Q: What does HSE06 on r²SCAN geometries give for a Zn atom (bonded to 5 O; 2.40 Å from the defect) at an O vacancy holding two H (charge +2; as one H on metal and a hydroxyl; the missing O was bonded to 4 In and 1 Zn; nearest metals Zn at 2.0 Å, In at 2.3 Å, In at 2.6 Å, In at 2.7 Å and In at 2.8 Å) in non-crystalline In-Zn oxide of metal composition In:Zn = 5:1 (remark: such values missed their lab check; a learned potential made the glass)?
A: The ⁶⁷Zn C_Q is 22.3 MHz.

Task: estimate the HSE06 on r²SCAN geometries result for a Zn atom (bonded to 4 O and 1 H; to 4 O without the defect; 2.17 Å from the defect) at interstitial H (charge -1; as H on metal; nearest metals Zn at 1.7 Å, Zn at 1.8 Å, Zn at 2.2 Å, Zn at 2.7 Å and Zn at 2.9 Å) in In-Ga-Zn oxide (amorphous, 1:1:4 metal atomic ratio) (remark: such values missed their lab check; a learned potential made the glass; usually not the lowest form at this charge).
Answer: ⁶⁷Zn C_Q 16.8 MHz

Q: What does LAK on r²SCAN geometries give for a Zn atom (bonded to 5 O at 1.90 to 2.19 Å) in In-Ga-Zn oxide (amorphous, 1:1:2 metal atomic ratio) (melt-quench model no. 4, without defects) (remark: such values missed their lab check; a learned potential made the glass)?
A: The ⁶⁷Zn C_Q is -24.0 MHz.

Task: estimate the LAK on r²SCAN geometries result for a Zn atom (bonded to 4 O at 1.94 to 2.12 Å) in amorphous In-Ga-Zn oxide (In:Ga:Zn = 5:1:6) (defect-free, quenched sample 4) (remark: such values missed their lab check; a learned potential made the glass).
Answer: ⁶⁷Zn C_Q 26.3 MHz

Task: estimate the r²SCAN result for a Zn atom (bonded to 4 O; 3.04 Å from the defect) at interstitial H (charge -1; as H on metal; nearest metals Ga at 1.6 Å, In at 2.2 Å, Ga at 3.0 Å, Zn at 3.0 Å and Ga at 3.3 Å) in In-Ga-Zn oxide (amorphous, 2:3:1 metal atomic ratio) (remark: such values missed their lab check; a learned potential made the glass; usually not the lowest form at this charge; includes a lasting rearrangement of the glass).
Answer: ⁶⁷Zn C_Q 22.8 MHz and electric-field-gradient (EFG) asymmetry η 0.60

Q: What does LAK on r²SCAN geometries give for a Zn atom (bonded to 4 O; 3.04 Å from the defect) at interstitial H (charge -1; as a hydroxyl; nearest metals Zn at 2.5 Å, In at 2.7 Å, In at 2.9 Å, Zn at 3.0 Å and In at 3.4 Å) in low-density a-InGaZnO4 (ρ = 5.24 g/cm³) (remark: such values missed their lab check; a learned potential made the glass; the structure isn't a minimum in HSE06; it may ionize in a larger cell; metals trap two of the electrons, and in HSE06 such forms are almost never as stable as charge +1)?
A: The ⁶⁷Zn C_Q is 33.0 MHz.

Task: estimate the LAK on r²SCAN geometries result for a Zn atom (bonded to 4 O; 3.92 Å from the defect) at an O vacancy holding one H (charge +1; as H on metal; the missing O was bonded to 4 Zn; nearest metals Zn at 2.0 Å, Zn at 2.1 Å, Zn at 2.2 Å, Zn at 2.6 Å and Zn at 3.6 Å) in non-crystalline In-Zn oxide of metal composition In:Zn = 1:5 (remark: such values missed their lab check; a learned potential made the glass; includes a lasting rearrangement of the glass).
Answer: ⁶⁷Zn C_Q -20.4 MHz

Task: estimate the LAK on r²SCAN geometries result for a Zn atom (bonded to 4 O; 2.92 Å from the defect) at interstitial H (charge -1; as a hydroxyl; nearest metals Zn at 2.5 Å, Ga at 2.6 Å, Zn at 2.6 Å, Zn at 2.6 Å and In at 2.7 Å) in amorphous In-Ga-Zn oxide (In:Ga:Zn = 3:1:2) (remark: such values missed their lab check; a learned potential made the glass; it may ionize in a larger cell; metals trap two of the electrons, and in HSE06 such forms are almost never as stable as charge +1; includes a lasting rearrangement of the glass).
Answer: ⁶⁷Zn C_Q 28.1 MHz

Task: estimate the r²SCAN result for a Zn atom (bonded to 4 O; 3.60 Å from the defect) at an O vacancy holding one H (charge +1; as H on metal; the missing O was bonded to 2 In and 2 Zn; nearest metals In at 2.1 Å, In at 2.3 Å, Zn at 2.5 Å, Zn at 3.1 Å and In at 3.7 Å) in In-Ga-Zn oxide (amorphous, 2:1:2 metal atomic ratio) (remark: such values missed their lab check; a learned potential made the glass).
Answer: ⁶⁷Zn C_Q 20.8 MHz and electric-field-gradient (EFG) asymmetry η 0.35

Task: estimate the r²SCAN result for a Zn atom (bonded to 5 O; 3.99 Å from the defect) at an O vacancy holding one H (charge +1; as H on metal; the missing O was bonded to 3 In and 1 Zn; nearest metals Zn at 1.9 Å, In at 2.2 Å, In at 2.6 Å, In at 2.7 Å and Zn at 2.7 Å) in amorphous In-Zn oxide (In:Zn = 1:1) (remark: such values missed their lab check; a learned potential made the glass).
Answer: ⁶⁷Zn C_Q 22.5 MHz and electric-field-gradient (EFG) asymmetry η 0.06

Q: What does r²SCAN give for a Zn atom (bonded to 4 O; 3.05 Å from the defect) at interstitial H (charge -1; as H on metal; nearest metals Zn at 1.7 Å, Zn at 1.9 Å, Zn at 2.3 Å, Zn at 2.8 Å and Zn at 3.0 Å) in non-crystalline Ga-Zn oxide of metal composition Ga:Zn = 1:1 (remark: such values missed their lab check; a learned potential made the glass; usually not the lowest form at this charge; includes a lasting rearrangement of the glass)?
A: The ⁶⁷Zn C_Q is -32.0 MHz and the electric-field-gradient (EFG) asymmetry η is 0.81.

Q: What does LAK on r²SCAN geometries give for a Zn atom (bonded to 4 O; 3.35 Å from the defect) at an O vacancy (charge 0; the missing O was bonded to 3 In; nearest metals In at 2.0 Å, In at 2.1 Å, In at 2.3 Å, In at 2.9 Å and Zn at 3.2 Å) in In-Ga-Zn oxide (amorphous, 10:1:1 metal atomic ratio) (remark: such values missed their lab check; a learned potential made the glass; it may ionize in a larger cell)?
A: The ⁶⁷Zn C_Q is 27.4 MHz.